{"compound": "vapor-phase conversion of Co(CH₂CHCH₂)(CO)₂ and N₂O to CoO(CH₂CHCH₂)(CO)₂ and N₂ via oxygen transfer", "method": "PBE0-D3(BJ)//ωB97X-D3(BJ) (ωB97X-V for some structures)", "remark": "the same calculation in ωB97M-V missed its lab check on activation energies; spin-contaminated; a far lower saddle may exist", "activation enthalpy at 298 K relative to the separated reactants on the singlet surface [kJ mol⁻¹]": 131.6}
{"compound": "tetragonal (P42/nmc) HfO2 with Sr on 3.12% of the cation sites and W on 3.12% of the cation sites", "system": "stress-free, one quasi-random Hf30SrWO64 cell", "method": "DFT-PBEsol", "remark": "not checked against measurements; the tetragonal cell is distorted, and is tetragonal only on average", "smallest pseudocubic lattice constant [angstrom]": 5.069, "second-longest pseudocubic lattice parameter [angstrom]": 5.080, "longest pseudocubic axis [angstrom]": 5.184}
{"compound": "titanium diboride", "space_group": "P6/mmm", "system": "Ge on the Ti site", "method": "DFT (r2SCAN)", "remark": "not checked against measurements; may not be converged with the cell's size", "defect formation energy of dissolved Ge, chemical potentials fixed by bulk Ge and bulk Ti [eV]": 7.58}
{"compound": "Si3H8 adsorbed on Si-terminated C54-TiSi2(111) precovered with 5.9 I per nm²", "system": "1.36 nm² cell", "method": "optB88-vdW//rev-vdW-DF2", "remark": "the same calculation in rev-vdW-DF2 missed its lab check on clean surfaces; it may split as it lands; an adsorbed state may be short-lived; the layer has a lower arrangement that the search missed; it binds differently on the clean surface", "shift in adsorption energy vs. the clean surface (positive if weaker) [eV]": 0.05}
{"compound": "the reaction 5 MoH2Cp2(g) + 3 SiHCl3(g) + 3 H2(g) → Mo5Si3(s) + 10 CpH(g) + 9 HCl(g)", "method": "r2SCAN+rVV10//rev-vdW-DF2", "remark": "this method missed its lab check, putting depositions too far uphill", "reaction energy from total electronic energies [eV]": 5.53, "free energy change of the reaction at 200 °C, 1 bar of each gas [eV]": -0.44, "free energy change of the reaction at 300 °C, 1 bar of each gas [eV]": -1.75, "free energy change of the reaction at 400 °C, 1 bar of each gas [eV]": -3.02}
{"compound": "chd adsorbed on Rh(111) precovered with 1.9 (MeCp) per nm²", "system": "1.57 nm² cell, chd: 1,3-cyclohexadiene", "method": "r2SCAN+rVV10//rev-vdW-DF2", "remark": "the same calculation in rev-vdW-DF2 missed its lab check on clean surfaces; the slab's lower magnetic state isn't used; the clean surface's cell may differ in width", "shift in adsorption energy vs. the clean surface (positive if weaker) [eV]": 0.28}
{"compound": "pristine Al(111)", "system": "surface Al atom (bonded to 6 Al, and to F of the adsorbate; 0.4 Å above the adsorbate-free surface's top heavy atom; one of 2 alike) beside reacted F2 (split into 2 × F (on Al)), at a coverage of 0.91/nm²", "method": "RPBE ΔSCF on r2SCAN+rVV10 geometries", "remark": "its lab check passed, but had no case like this; other products may be lower", "Al 2p3/2 core-level binding energy (CLBE, Fermi-level reference, aligned to one measured peak) [eV]": 72.93, "Al 2p3/2 BE shift from the substrate signal [eV]": 0.29}
{"compound": "ZnInGaO4", "space_group": "R3m", "system": "vacancy on O's site, ordered model, (1 Zn + 3 In)-coordinated O site, charge +2, no free-carrier scattering, 1e20 defects/cm³, 300 K, relaxation-time approximation", "method": "HSE06 (partly with r2SCAN force constants) + T-matrix and Boltzmann transport", "remark": "the same calculation in r2SCAN missed its lab check on dopants that give free carriers; the defect's scattering is probably a little low; the real, disordered material conducts heat much less well; a lower structure may have been missed; this charge state may not be the stable one", "MFP at the 50% point of the phonon thermal conductivity accumulation function [nm]": 190}
{"compound": "calcium fluoride", "space_group": "Fm3̄m", "system": "Ca vacancy defect, total spin moment of 1 μB in the -1 charge state and 0 μB in the -2 charge state", "method": "DD-r2SCAN", "remark": "such values missed their lab check", "vertical emission energy for radiative capture of an electron by the defect in charge state -1 [eV]": 4.71, "vertical photoionization energy for electron emission from charge state -2 [eV]": 11.44, "vertical emission energy for radiative hole capture at charge state -2 [eV]": 1.32, "vertical excitation energy from the VBM to the defect level, initial charge state -1 [eV]": 8.05}
{"compound": "molybdenum monocarbide", "space_group": "P6̄m2", "system": "F interstitial, 1 bar F₂ atmosphere, in the absence of compound formation", "method": "r2SCAN+rVV10 on rescaled r2SCAN geometries", "remark": "not checked against measurements", "log₁₀ ceq (dissolved F atoms per host atom, T = 100 °C)": -31.6, "log₁₀ ceq (dissolved F atoms per host atom, T = 400 °C)": -19.5, "log₁₀ ceq (dissolved F atoms per host atom, T = 800 °C)": -13.7}
{"compound": "pre-reactive complex for the protonolysis reaction InFI₂ + HI → InI₃ + HF in the gas phase", "system": "singlet state", "method": "PBE0-D3(BJ)//ωB97X-D3(BJ)", "remark": "not checked against measurements", "enthalpy relative to the separated reactants at 298 K [kJ mol⁻¹]": -34.2}
{"compound": "H at an interstitial site in amorphous Sn-Zn oxide (Sn:Zn = 1:2 at. ratio)", "method": "DFT (r2SCAN)", "remark": "a learned potential made the glass; not checked against measurements; leaves out levels buried in the valence band; some of its traps are shallow in r2SCAN, and may ionise in a larger cell", "spread (standard deviation) across sites of the occupied Kohn–Sham defect state for a hydroxyl next to two trapped electrons, charge state -1 [eV]": 0.27}
{"compound": "the transition state of the gas-phase protolysis Rh(acac)(cod) + (CH3)2NNH2 → Rh(CH3N(CH3)NH)(cod) + Hacac", "system": "singlet path; Hacac: acetylacetone (enol), acac: acetylacetonate, cod: 1,5-cyclooctadiene", "method": "ωB97X-D3(BJ)", "magnitude of ν_imag [1/cm]": 110, "Σq_Hirshfeld (atoms of reactant 1) [e]": 0.13}
{"compound": "bare (100)-oriented MgO surface", "system": "ordered monolayer of the phosphonic acid C6H7O3P (R-PO(OH)2 → RPO3H* + H*, R = phenyl, H* on a surface anion), molecules packed at 3.25 per nm², 2 to a cell", "method": "rev-vdW-DF2", "remark": "this kind of calculation missed its lab check; such changes were mostly too negative", "work function change upon coating (vacuum level shift, no band bending) [eV]": 0.33}
{"compound": "the aqueous cleavage of the Si-N bond of Si(OH)3-NHSiH3 (a cluster model of silicon nitride) by H3PO4 with H3O⁺", "system": "3 further explicit waters, etchant at 1 mol/L, its parts already together, associative path", "method": "r2SCAN-D4/SMD//B3LYP-D4", "remark": "this method missed its lab check; ωB97M-V's Si-N barriers are far below those from measured etch rates", "Gibbs energy of activation at 25 °C taken as the largest increase from the reactants or any preceding minimum [kJ mol⁻¹]": 36.1, "log₁₀(k_TST/s⁻¹) per bond (25 °C, [preassociated etchant] = 1 M)": 6.5}
{"compound": "zinc telluride", "system": "defect pair of Cl on the Te site and a Zn vacancy defect, charge -1, C3v symmetry, atom: the defect's Cl, with 3 Zn as neighbours", "method": "DFT (r2SCAN)", "ωE (stiffest axis, all other atoms clamped) [1/cm]": 137, "ν̃_E (intermediate-stiffness axis, all other atoms fixed) [1/cm]": 135, "lowest vibrational wavenumber from the single-atom partial Hessian (all other atoms frozen) [1/cm]": 117}
{"compound": "interstitial H near the interface of HfO2/SiO2 on Si(001)", "system": "4.8 Å into the amorphous HfO2 from interface 2, the first interface of SiO2 with HfO2, bonded to 1 O at charge +1, bonded to 3 Hf at charge -1", "method": "hybrid DFT (HSE06)", "remark": "one site in one model; this method missed its lab check", "(+1/-1) charge transition level above the Si VBM [eV]": 0.20, "EC − Et (+1/-1, Si) [eV]": 0.93, "ε(+1/-1) − E_VBM, a-SiO₂ [eV]": 3.74, "separation between the amorphous SiO₂ conduction-band edge and the +1/-1 trap level, EC − Et [eV]": 3.73, "ε(+1/-1) − E_VBM, a-HfO₂ [eV]": 3.42, "separation between the amorphous HfO₂ conduction-band edge and the +1/-1 trap level, EC − Et [eV]": 2.13}
{"compound": "thermal ALD of CuAl2 on Al/Cu-terminated θ-CuAl2(101) from Cu(P(CH3)3)(acac), then Al(CH3)3, then H2", "system": "doses: 10 Pa for 2 s then 100 Pa for 10 s then 100 Pa for 10 s, with 5 s purges, acac: acetylacetonate", "method": "a mean-field microkinetic model on r2SCAN+rVV10//rev-vdW-DF2 (worse than guessing on published processes)", "remark": "this model missed its lab check; growth from the precursor alone may be false; the precursor already loosens a ligand as it lands; the model has no sink for the precursor's carbon, so any that stays limits growth; saturation is unsure, as dense layers rebuild the surface; the cycles deposit an excess of the co-reactant's metal, off the film's composition, with solid Al2O3 favoured; the co-reactant alone keeps depositing its own metal", "net growth per cycle of aluminum at a deposition temperature of 400 °C [atoms/nm²]": 69, "net growth per cycle of copper at a deposition temperature of 400 °C [atoms/nm²]": 1.4}
{"compound": "gas-phase dissociation Si(GeH3)(NMe2)3 → Si(NMe2)3 + GeH3", "method": "r2SCAN-D4//ωB97X-D3(BJ)", "remark": "not checked against measurements", "bond strength (BDE, 0 K) [eV]": 2.97}
{"compound": "gas-phase dissociation PdF(hfac) → Pd(hfac) + F", "system": "hfac: hexafluoroacetylacetonato", "method": "ωB97M-V//ωB97X-D3(BJ)", "remark": "not checked against measurements", "bond strength (BDE, 0 K) [eV]": 3.09}
{"compound": "non-crystalline In-Zn oxide of metal composition In:Zn = 1:5", "system": "Zn atom (with a share of the trapped electrons; neighbours O at 1.91 and 1.99 Å; nearest metal Zn at 2.43 Å; 1.3 Å from the defect) at an O vacancy (charge 0; the missing O was bonded to 1 In and 3 Zn; nearest metals Zn at 1.3 Å, Zn at 1.5 Å, Zn at 2.1 Å, In at 2.6 Å and In at 3.4 Å)", "method": "r2SCAN ΔSCF", "remark": "not checked against measurements; a learned potential made the glass; includes a lasting rearrangement of the glass", "ΔEB(Zn 2p) with respect to the pristine-film Zn average [eV]": 0.41}
{"compound": "non-crystalline Ga-Zn oxide of metal composition Ga:Zn = 1:2", "system": "O atom (bonded to 1 Ga and 3 Zn; 3.25 Å from the defect) at an O vacancy (charge +2; the missing O was bonded to 1 Ga and 3 Zn; nearest metals Ga at 1.8 Å, Zn at 2.2 Å, Zn at 2.3 Å, Zn at 2.3 Å and Zn at 3.1 Å)", "method": "DFT (r2SCAN)", "remark": "not checked against measurements; a learned potential made the glass; without the cell's charged background, about 0.2 eV higher per unit of positive charge; with the core hole its sign may differ", "initial-state ΔBE(O 1s) vs. the O mean in the defect-free film [eV]": 0.39, "ΔEB(O 1s, initial state) with respect to the same site in the defect-free cell [eV]": 0.18}
{"compound": "non-crystalline As₂Se₃", "system": "reaction As-Se + HCl → As-Cl + H-Se of one molecule with one As-Se bond, after reaction at a typical 2.42 Å bond between the As under attack (3 Se neighbors) and the leaving Se (2 As neighbors, bond angle 100°)", "method": "r2SCAN+rVV10", "remark": "a learned potential made the glass", "As···Se separation of the attacked centre and the leaving atom [angstrom]": 4.33, "As···Cl separation of the attacked centre and the guest molecule's Cl [angstrom]": 2.24, "separation of the migrating hydrogen from the molecule-derived chlorine [angstrom]": 3.90, "Se···H distance (leaving atom to transferred atom) [angstrom]": 1.49}
{"compound": "pristine Ta(110)", "system": "Si atom (in SiH3; bonded to 3 H, and to 3 Ta of the surface; one of 2 alike) of the adsorbed product of the step Si2H6 → SiH3* + SiH3*, at a coverage of 0.81/nm²", "method": "r2SCAN ΔSCF on r2SCAN+rVV10 geometries", "remark": "its lab check passed, but had no case like this; the product may have lower forms", "Si 2p3/2 core-level binding energy (CLBE, Fermi-level reference, aligned to one measured peak) [eV]": 99.42}
{"compound": "transition state of the gas-phase ligand exchange MoH2Cp2 + TiCl4 → MoHCp2Cl + TiHCl3", "system": "singlet pathway", "method": "ωB97X-D3(BJ)", "d(Ti–H) of the forming bond [angstrom]": 1.63, "Mayer's bond order for the nascent titanium-hydrogen bond": 0.76}
{"compound": "osmium monosilicide", "space_group": "Pm3̄m", "system": "free-standing (110) slab, 2.91 nm thick,, 14-layer slab at 300 K, current in the [001] direction, from site projections within atomic spheres", "method": "DFT (r2SCAN)", "surface-state fraction GSS/G of the ballistic conductance (states over 75% localised within 5 Å of the surface) [%]": 29}
{"compound": "niobium monocarbide", "space_group": "Fm3̄m", "system": "Sb hopping between interstitial positions", "method": "RPBE on r2SCAN geometries", "remark": "not checked against measurements; the ideal crystal is unstable in this method; a lower path may be missing", "migration barrier in all three dimensions [eV]": 4.16, "formation energy of the highest transition state for Sb migration, referenced to bulk Sb [eV]": 15.19, "interstitial migration energy Em along a path that never takes a substitutional site [eV]": 1.36}
{"compound": "gas-phase reaction SiH₂ClN(CH₃)₂ + HCl → SiHCl₂N(CH₃)₂ + H₂", "method": "r2SCAN-D4//ωB97X-D3(BJ)", "remark": "the same calculation in ωB97M-V missed its lab check on activation energies", "activation enthalpy at 298 K relative to the separated reactants on the singlet surface [kJ mol⁻¹]": 106.0}
{"compound": "polar orthorhombic hafnia", "space_group": "Pca2₁", "system": "W on the Hf site, charge -2, spin 1, about C1 symmetry, nucleus: Hf with 7 O at 2.08 to 2.27 Å, 3.78 Å from the atom with the most spin", "method": "DD-PBE0 on HSE06 geometries", "remark": "hardly checked against measurements for such a metal; this charge is never the stable one; the electron may be partly the host's own; the isotropic part lacks core polarization", "¹⁷⁷Hf isotropic hyperfine parameter a_iso [MHz]": 5.78, "¹⁷⁷Hf anisotropic hyperfine parameter b (A∥ = a + 2b) [MHz]": 0.40}
{"compound": "rutile cell of 16 TiO₂ formula units with 1 Ti replaced with Nd and 1 H inserted interstitially", "system": "energetically preferred among sampled configurations, mechanically free, P1 structure", "method": "DFT-PBEsol", "remark": "not checked against measurements; the rutile cell is partly reconstructed; the rutile cell can't hold a distortion that may lower it", "lowest zone-center optical phonon frequency of the 49-atom cell without LO-TO splitting [1/cm]": 46, "Gamma-point frequency of the top optical branch (49-atom cell, nonanalytic term omitted) [1/cm]": 3114}
{"compound": "tantalum mononitride", "space_group": "P6̄m2", "system": "brittle cleavage along a (101̄0) sheet of P solutes occupying N lattice sites, WC prototype, P coverage 2.95 nm⁻², i.e. 1 P per 4 primitive in-plane cells, charge-neutral supercell, cut through an interplanar gap of 1.70 Å, one face N-terminated and the other Ta-terminated", "method": "r2SCAN+rVV10 on r2SCAN geometries", "remark": "not checked against measurements; r2SCAN probably overstates the clean faces' magnetism; the clean faces are a reconstruction, which may need heat to form", "change in relaxed ideal work of fracture per P atom (energy at the new surface minus that in the bulk, negative if embrittling) [eV]": -2.17, "relative change in relaxed work of separation with respect to the pure crystal [%]": -20.7, "relaxed work of separation W_sep (both surfaces combined) [J m⁻²]": 3.91}
{"compound": "clean monoclinic ZrO₂(1̄11) surface", "system": "C atom (bonded to 2 H, C and Al, and to Zr of the surface) of intact adsorbed AlEt3, at a coverage of 0.75/nm²", "method": "HSE06 ΔSCF on r2SCAN+rVV10 geometries", "remark": "its lab check passed, but had no case like this", "C 1s core ionization energy (relative to the vacuum level of the surface with no adsorbate, calibrated using one experimental peak) [eV]": 288.64}